DFT results

## O-site F dopant in amorphous InGaZnO (In/Ga/Zn = 1/1/2), O site with d(O–Ga) = 1.82 Å and d(O–Zn) = 1.96, 1.97 Å in the defect-free cell, εF at CBM, μ = ½E(F2) and ½E(O2)
HISS results
remark: a learned potential made the glass; not checked against measurements; one site in one model
ΔEf (charge +1): -0.31 eV
ΔEf (charge -1): 1.26 eV